Computed values

DFT-r2SCAN predicts that amorphous Mg40B21Ti21Zr18 (remark: a learned potential made the glass; the alloy has partly unmixed) has a constant-volume specific heat (harmonic approximation, 100 K) of 0.304 J/g·K, a constant-volume specific heat (harmonic approximation, 150 K) of 0.417 J/g·K, a constant-volume specific heat (harmonic approximation, 200 K) of 0.485 J/g·K, a constant-volume specific heat (harmonic approximation, 250 K) of 0.528 J/g·K, a constant-volume specific heat (harmonic approximation, 300 K) of 0.557 J/g·K and a constant-volume specific heat (harmonic approximation, 400 K) of 0.590 J/g·K.

r2SCAN+rVV10 predicts that amorphous 87.6ZnO–12.4In2O3 (mol%) (remark: a learned potential made the glass) has a constant-volume specific heat (harmonic approximation, 100 K) of 0.218 J/g·K, a constant-volume specific heat (harmonic approximation, 150 K) of 0.307 J/g·K, a constant-volume specific heat (harmonic approximation, 200 K) of 0.374 J/g·K, a constant-volume specific heat (harmonic approximation, 250 K) of 0.421 J/g·K, a constant-volume specific heat (harmonic approximation, 300 K) of 0.453 J/g·K and a constant-volume specific heat (harmonic approximation, 400 K) of 0.493 J/g·K.

r2SCAN+rVV10 predicts that a-Hf0.65Sc0.35O0.73N0.73 (remark: a learned potential made the glass) has a constant-volume specific heat (harmonic approximation, 100 K) of 0.124 J/g·K, a constant-volume specific heat (harmonic approximation, 150 K) of 0.187 J/g·K, a constant-volume specific heat (harmonic approximation, 200 K) of 0.237 J/g·K, a constant-volume specific heat (harmonic approximation, 250 K) of 0.274 J/g·K, a constant-volume specific heat (harmonic approximation, 300 K) of 0.302 J/g·K and a constant-volume specific heat (harmonic approximation, 400 K) of 0.337 J/g·K.

r2SCAN+rVV10 predicts that amorphous Sb25Ge13Se37Te25 (remark: a learned potential made the glass) has a constant-volume specific heat (harmonic approximation, 100 K) of 0.190 J/g·K, a constant-volume specific heat (harmonic approximation, 150 K) of 0.217 J/g·K, a constant-volume specific heat (harmonic approximation, 200 K) of 0.229 J/g·K, a constant-volume specific heat (harmonic approximation, 250 K) of 0.235 J/g·K, a constant-volume specific heat (harmonic approximation, 300 K) of 0.238 J/g·K and a constant-volume specific heat (harmonic approximation, 400 K) of 0.242 J/g·K.

r2SCAN+rVV10 gives amorphous 54ZnO–30GeO2–16WO3 (mol%) (remark: a learned potential made the glass) a constant-volume specific heat (harmonic approximation, 500 K) of 0.513 J/g·K and a constant-volume specific heat (harmonic approximation, 600 K) of 0.531 J/g·K.

r2SCAN+rVV10 gives amorphous 30.5Al2O3–47.3HfO2–22.1Nb2O5 (mol%) (remark: a learned potential made the glass) a constant-volume specific heat (harmonic approximation, 500 K) of 0.512 J/g·K and a constant-volume specific heat (harmonic approximation, 600 K) of 0.534 J/g·K.

r2SCAN+rVV10 gives amorphous 88.7In2O3–11.3ZnO (mol%) (remark: a learned potential made the glass) a constant-volume specific heat (harmonic approximation, 100 K) of 0.168 J/g·K, a constant-volume specific heat (harmonic approximation, 150 K) of 0.242 J/g·K, a constant-volume specific heat (harmonic approximation, 200 K) of 0.297 J/g·K, a constant-volume specific heat (harmonic approximation, 250 K) of 0.337 J/g·K, a constant-volume specific heat (harmonic approximation, 300 K) of 0.364 J/g·K and a constant-volume specific heat (harmonic approximation, 400 K) of 0.398 J/g·K.

r2SCAN+rVV10 predicts that amorphous 50HfO2–33TiO2–17WO3 (mol%) (remark: a learned potential made the glass) has a constant-volume specific heat (harmonic approximation, 100 K) of 0.140 J/g·K, a constant-volume specific heat (harmonic approximation, 150 K) of 0.210 J/g·K, a constant-volume specific heat (harmonic approximation, 200 K) of 0.266 J/g·K, a constant-volume specific heat (harmonic approximation, 250 K) of 0.308 J/g·K, a constant-volume specific heat (harmonic approximation, 300 K) of 0.340 J/g·K and a constant-volume specific heat (harmonic approximation, 400 K) of 0.382 J/g·K.

r2SCAN+rVV10 predicts that amorphous 66.1Ta2O5–12.5Bi2O3–21.4TiO2 (mol%) (remark: a learned potential made the glass) has a constant-volume specific heat (harmonic approximation, 500 K) of 0.354 J/g·K and a constant-volume specific heat (harmonic approximation, 600 K) of 0.367 J/g·K.

r2SCAN+rVV10 predicts that amorphous 39.5SnO2–16.3Ga2O3–30.2ZnO–14SiO2 (mol%) (remark: a learned potential made the glass) has a constant-volume specific heat (harmonic approximation, 100 K) of 0.193 J/g·K, a constant-volume specific heat (harmonic approximation, 150 K) of 0.284 J/g·K, a constant-volume specific heat (harmonic approximation, 200 K) of 0.356 J/g·K, a constant-volume specific heat (harmonic approximation, 250 K) of 0.411 J/g·K, a constant-volume specific heat (harmonic approximation, 300 K) of 0.452 J/g·K and a constant-volume specific heat (harmonic approximation, 400 K) of 0.507 J/g·K.

r2SCAN+rVV10 gives a-Ge27Si5Se47Te21 (remark: a learned potential made the glass) a constant-volume specific heat (harmonic approximation, 500 K) of 0.287 J/g·K and a constant-volume specific heat (harmonic approximation, 600 K) of 0.289 J/g·K.

DFT-r2SCAN predicts that Co63Ti14Ta12B11 metallic glass (remark: a learned potential made the glass) has a constant-volume specific heat (harmonic approximation, 500 K) of 0.358 J/g·K and a constant-volume specific heat (harmonic approximation, 600 K) of 0.362 J/g·K.